Simulation summary

(101)-oriented alpha-cristobalite SiO2 with a silanol number of 4.9 OH/nm2 (all single silanols), reaction O-Al(NMe2)2* + H2O → O-Al(NMe2)(OH)* + HNMe2 (co-reactant's ligand exchange; following O-H* + Al(NMe2)3 → O-Al(NMe2)2* + HNMe2; the grafted Al is bonded to one O and one OH of the surface), 1.63 nm² cell | r²SCAN+rVV10 (remark: charges from the smooth valence density) | net Bader charge of the reacting Al at the TS 2.43 e | net Bader charge of the reacting N at the TS -1.43 e